Calculated properties

With PBEsol (partly with r²SCAN force constants) + T-matrix and Boltzmann transport, we obtain for a B atom occupying a N lattice site in AlN (defect charge -2, conc. 1E20 cm-3, w/o free-carrier scattering, directional avg.) (remark: the same calculation in r2SCAN missed its lab check on dopants that give free carriers; the defect's scattering is probably a little low; the change in the bonds probably reaches beyond the atoms calculated) a lattice thermal conductivity at 300 K (free paths limited by boundaries to 20 nm) of 28.8 W/(m K), a lattice thermal conductivity at 300 K (free paths limited by boundaries to 100 nm) of 62.3 W/(m K) and a lattice thermal conductivity at 300 K (free paths limited by boundaries to 1000 nm) of 107 W/(m K). Calculations on Sb on P's site in zinc-blende BP in F-43m (neutral, 1e20 defects/cm³) with r²SCAN + T-matrix and Boltzmann transport (remark: this method missed its lab check) yield a lattice thermal conductivity at 300 K (with only the defect's mass change) of 149 W/(m K) and a lattice thermal conductivity at 300 K (with only the defect's force-constant change) of 399 W/(m K). Calculations on a Zn atom occupying a Si lattice site in 4H-SiC (4H phase, 1×10²⁰ cm⁻³ defects on Si h sites, charge state -2, without free-carrier scattering, orientationally averaged) with PBEsol (partly with r²SCAN force constants) + T-matrix and Boltzmann transport (remark: the same calculation in r2SCAN missed its lab check on dopants that give free carriers; the defect's scattering is probably a little low; from a small supercell, whose images affect the defect strongly) yield a lattice thermal conductivity at 300 K (with only the defect's force-constant change) of 304 W/(m K). Calculations on H on O's site in ZnInGaO4 in R3m (ordered model, (1 Ga + 3 Zn)-coordinated O site, charge +1, no free-carrier scattering, averaged over directions) with r²SCAN + T-matrix and Boltzmann transport (remark: this method missed its lab check on dopants that give free carriers; the defect's scattering is probably a little low; the real, disordered material conducts heat much less well) yield a lattice thermal conductivity at 300 K (1e17 defects/cm³) of 24.8 W/(m K), a lattice thermal conductivity at 300 K (1e18 defects/cm³) of 24.7 W/(m K), a lattice thermal conductivity at 300 K (1e19 defects/cm³) of 24.0 W/(m K), a lattice thermal conductivity at 300 K (1e20 defects/cm³) of 20.4 W/(m K) and a lattice thermal conductivity at 300 K (1e21 defects/cm³) of 13.5 W/(m K). Calculations on a Pd substitutional in diamond (C) (-1 charge state with 3 unpaired e⁻, excluding scattering by free carriers) with HSE06 (partly with r²SCAN force constants) + T-matrix and Boltzmann transport (remark: the same calculation in r2SCAN missed its lab check on dopants that give free carriers; leaves out scattering by the defect's spin or reorientation; from a small supercell, whose images affect the defect strongly) yield a lattice thermal conductivity at 300 K (1e17 defects/cm³) of 2580 W/(m K), a lattice thermal conductivity at 300 K (1e18 defects/cm³) of 2400 W/(m K), a lattice thermal conductivity at 300 K (1e19 defects/cm³) of 1660 W/(m K) and a lattice thermal conductivity at 300 K (1e20 defects/cm³) of 549 W/(m K). With HSE06 (partly with r²SCAN force constants) + T-matrix and Boltzmann transport, we obtain for interstitial Mg in zinc-blende InP in F-43m (charge +2, no free-carrier scattering, 1e20 defects/cm³) (remark: the same calculation in r2SCAN missed its lab check on dopants that give free carriers; the defect's scattering is probably a little low) a lattice thermal conductivity at 300 K (with only the defect's force-constant change, as if it had no mass) of 35.2 W/(m K). With HSE06 (partly with r²SCAN force constants) + T-matrix and Boltzmann transport, we obtain for Na on Si's site in β-Si3N4 in P63/m (charge -3, no free-carrier scattering, averaged over directions) (remark: the same calculation in r2SCAN missed its lab check on dopants that give free carriers; the defect's scattering is probably a little low; this method makes the pure crystal's conductivity far too high) a lattice thermal conductivity at 300 K (1e17 defects/cm³) of 203 W/(m K), a lattice thermal conductivity at 300 K (1e18 defects/cm³) of 195 W/(m K), a lattice thermal conductivity at 300 K (1e19 defects/cm³) of 147 W/(m K) and a lattice thermal conductivity at 300 K (1e20 defects/cm³) of 65.1 W/(m K). Calculations on an interstitial As atom in cubic BN ([defect] = 1×10²⁰ cm⁻³, q = -1, ignoring scattering from mobile carriers) with r²SCAN + T-matrix and Boltzmann transport (remark: this method missed its lab check on dopants that give free carriers; the defect's scattering is probably a little low) yield a lattice thermal conductivity at 300 K (free paths limited by boundaries to 20 nm) of 47.8 W/(m K), a lattice thermal conductivity at 300 K (free paths limited by boundaries to 100 nm) of 97.9 W/(m K) and a lattice thermal conductivity at 300 K (free paths limited by boundaries to 1000 nm) of 155 W/(m K). With HSE06 (partly with r²SCAN force constants) + T-matrix and Boltzmann transport, we obtain for a Si atom occupying a Ga lattice site in β-Ga2O3 (tetrahedrally coordinated Ga site, q = +1, without scattering by free carriers, orientation-averaged) (remark: the same calculation in r2SCAN missed its lab check on dopants that give free carriers; the defect's scattering is probably a little low) a lattice thermal conductivity at 300 K (1e17 defects/cm³) of 16.2 W/(m K), a lattice thermal conductivity at 300 K (1e18 defects/cm³) of 16.2 W/(m K), a lattice thermal conductivity at 300 K (1e19 defects/cm³) of 16.0 W/(m K), a lattice thermal conductivity at 300 K (1e20 defects/cm³) of 14.5 W/(m K) and a lattice thermal conductivity at 300 K (1e21 defects/cm³) of 9.52 W/(m K). With PBEsol (partly with r²SCAN force constants) + T-matrix and Boltzmann transport, we obtain for interstitial Li in MgO in Fm-3m (charge +1, no free-carrier scattering, 1e20 defects/cm³) (remark: the same calculation in r2SCAN missed its lab check on dopants that give free carriers; the defect's scattering is probably a little low) a lattice thermal conductivity at 300 K (with only the defect's force-constant change, as if it had no mass) of 42.0 W/(m K). Calculations on a Te substitutional in Si ([defect] = 1×10²⁰ cm⁻³, q = +2, ignoring scattering from mobile carriers) with HSE06 (partly with r²SCAN force constants) + T-matrix and Boltzmann transport (remark: the same calculation in r2SCAN missed its lab check on dopants that give free carriers) yield a lattice thermal conductivity at 300 K (with only the defect's mass change) of 76.8 W/(m K) and a lattice thermal conductivity at 300 K (with only the defect's force-constant change) of 142 W/(m K). With r²SCAN + T-matrix and Boltzmann transport, we obtain for the oxygen monovacancy (V_O) in monoclinic HfO2 (three-coordinate oxygen site, charge state 0, defect density 1 × 10^20 cm^-3, orientationally averaged) (remark: this method missed its lab check; the host's anharmonic force constants fit less well than usual; a lower structure may have been missed; this charge state may not be the stable one) a lattice thermal conductivity at 300 K (free paths limited by boundaries to 20 nm) of 4.98 W/(m K), a lattice thermal conductivity at 300 K (free paths limited by boundaries to 100 nm) of 7.49 W/(m K) and a lattice thermal conductivity at 300 K (free paths limited by boundaries to 1000 nm) of 10.3 W/(m K). With HSE06 (partly with r²SCAN force constants) + T-matrix and Boltzmann transport, we obtain for C on O's site in alpha-Al2O3 in R-3c (charge -2, no free-carrier scattering, 1e20 defects/cm³, averaged over directions) (remark: the same calculation in r2SCAN missed its lab check on dopants that give free carriers; the change in the bonds probably reaches beyond the atoms calculated) a lattice thermal conductivity at 300 K (with only the defect's mass change) of 37.2 W/(m K). With PBEsol (partly with r²SCAN force constants) + T-matrix and Boltzmann transport, we obtain for a Ni atom occupying a Ga lattice site in GaAs (-1 charge state with 2 unpaired e⁻, excluding scattering by free carriers) (remark: the same calculation in r2SCAN missed its lab check on dopants that give free carriers; the defect's scattering is probably a little low; leaves out scattering by the defect's spin or reorientation; from a small supercell, whose images affect the defect strongly; sensitive to a small gap between the defect's levels) a lattice thermal conductivity at 300 K (1e17 defects/cm³) of 35.8 W/(m K), a lattice thermal conductivity at 300 K (1e18 defects/cm³) of 34.6 W/(m K), a lattice thermal conductivity at 300 K (1e19 defects/cm³) of 28.9 W/(m K), a lattice thermal conductivity at 300 K (1e20 defects/cm³) of 17.6 W/(m K) and a lattice thermal conductivity at 300 K (1e21 defects/cm³) of 7.48 W/(m K). Calculations on a Ti atom occupying an Al lattice site in AlAs ([defect] = 1×10²⁰ cm⁻³, q = +1, ignoring scattering from mobile carriers) with r²SCAN + T-matrix and Boltzmann transport (remark: this method missed its lab check on dopants that give free carriers; the defect's scattering is probably a little low) yield a lattice thermal conductivity at 300 K (with only the defect's force-constant change) of 48.4 W/(m K). Calculations on an O substitutional in Ge (defect charge -2, off-center O resembling an interstitial next to a vacancy, scattering by free carriers excluded, 1e20 defects per cm³) with HSE06 (partly with r²SCAN force constants) + T-matrix and Boltzmann transport (remark: the same calculation in r2SCAN missed its lab check on dopants that give free carriers; rough, as its electronic state depends on the k-points; rough, as an atom is too loosely held to be harmonic; rough, as it relaxed to another structure than r2SCAN's; that move may be an artifact of one k-point) yield a lattice thermal conductivity at 300 K (with only the defect's mass change) of 57.7 W/(m K) and a lattice thermal conductivity at 300 K (with only the defect's force-constant change) of 24.1 W/(m K).